Calculated properties

NbMoGe2Si2 (space group F222), -0.75% uniaxial strain along [100] | r2SCAN meta-GGA | longest Si–neighbour distance in the first coordination sphere: 3.288 Å | average transverse strain: 0.190 %
HfSiO4 (space group Cmmm), at 4.5 GPa | GGA-PBEsol | longest Si–neighbour distance in the first coordination sphere: 1.867 Å | (V − V_0)/V_0: -1.668 %
GeSiO4 (space group #20), -0.5% (010) biaxial strain | GGA-PBEsol | longest Si–neighbour distance in the first coordination sphere: 1.630 Å | ε_⊥ (normal to the (010) plane): 0.131 %
TiTaSiGe (space group Pmmm), -3% biaxial strain in the (001) plane | GGA-PBEsol | longest Si–neighbour distance in the first coordination sphere: 2.992 Å | ε_⊥ (normal to the (001) plane): 3.237 %
GeSiCSn (space group #6), -1% (010) biaxial strain | GGA-PBEsol | longest Si–neighbour distance in the first coordination sphere: 1.882 Å | ε_⊥ (normal to the (010) plane): 0.595 %
Si2GeN4 (space group P21/m), +2.4% biaxial strain in the (100) plane | GGA-PBEsol | longest Si–neighbour distance in the first coordination sphere: 1.782 Å | ε_⊥ (normal to the (100) plane): -1.843 %
NiPt3Ge2Si2 (space group #6), -2.4% uniaxial strain parallel to [001] | GGA-PBEsol | longest Si–neighbour distance in the first coordination sphere: 2.843 Å | average transverse strain: 0.843 %
GeSi3O8 (space group #10), +1% uniaxial strain parallel to [100] | GGA-PBEsol | longest Si–neighbour distance in the first coordination sphere: 1.820 Å | average transverse strain: -0.289 %
Ge2SiN4 (space group #9), -1% (001) biaxial strain | GGA-PBEsol | longest Si–neighbour distance in the first coordination sphere: 1.774 Å | ε_⊥ (normal to the (001) plane): 0.644 %
CoPtSi2 (space group P21), +0.75% biaxial strain in the (010) plane | GGA-PBEsol | longest Si–neighbour distance in the first coordination sphere: 3.103 Å | ε_⊥ (normal to the (010) plane): -0.966 %
SnSiO4 (space group #65), +1% (001) biaxial strain | GGA-PBEsol | longest Si–neighbour distance in the first coordination sphere: 1.863 Å | ε_⊥ (normal to the (001) plane): -0.646 %
Sn2GeSiO8 (space group #65), -2% uniaxial strain parallel to [010] | GGA-PBEsol | longest Si–neighbour distance in the first coordination sphere: 1.841 Å | average transverse strain: 0.190 %
GeSi2 (space group #44), P = 2 GPa | GGA-PBEsol | longest Si–neighbour distance in the first coordination sphere: 2.390 Å | (V − V_0)/V_0: -2.193 %
orthorhombic Sr2Si, -0.75% (010) biaxial strain | GGA-PBE | longest Si–neighbour distance in the first coordination sphere: 3.835 Å | ε_⊥ (normal to the (010) plane): 0.545 %
PdNiSi2 (space group Pmn21), +3% uniaxial strain along [001] | DFT-LDA | longest Si–neighbour distance in the first coordination sphere: 2.671 Å | average transverse strain: -1.049 %
TaZr2TiSi4 (space group #25) | GGA-PBE | longest Si–neighbour distance in the first coordination sphere: 3.089 Å
NiTi3Si4 (space group #26), -0.5% (001) biaxial strain | GGA-PBE | longest Si–neighbour distance in the first coordination sphere: 2.800 Å | ε_⊥ (normal to the (001) plane): 0.604 %
GeCSi6 (space group #8), -1.2% (100) biaxial strain | r2SCAN meta-GGA | longest Si–neighbour distance in the first coordination sphere: 2.432 Å | ε_⊥ (normal to the (100) plane): 0.593 %
NiPtSi2 (space group #26) | GGA-PBEsol | longest Si–neighbour distance in the first coordination sphere: 2.742 Å
SnSi3O8 (space group #71), -3% (010) biaxial strain | GGA-PBEsol | longest Si–neighbour distance in the first coordination sphere: 1.888 Å
Ba3Al2Si2 (space group Immm), +2% biaxial strain in the (010) plane | GGA-PBEsol | longest Si–neighbour distance in the first coordination sphere: 2.560 Å | ε_⊥ (normal to the (010) plane): -1.198 %
Co2GeSi (space group #4), +2.4% uniaxial strain parallel to [001] | GGA-PBEsol | longest Si–neighbour distance in the first coordination sphere: 2.837 Å | average transverse strain: -0.686 %
FeB-type TiSi, P = 20 GPa | GGA-PBE | longest Si–neighbour distance in the first coordination sphere: 2.665 Å | (V − V_0)/V_0: -10.43 %
orthorhombic MgSiN2 (space group #33), -1.2% (010) biaxial strain | GGA-PBEsol | longest Si–neighbour distance in the first coordination sphere: 1.756 Å | ε_⊥ (normal to the (010) plane): 1.097 %